First-principles data

* monoclinic Cs3LaAc2O6 [C2/m]: r2SCAN meta-GGA energy separation ΔE to the next valence band 0.05 eV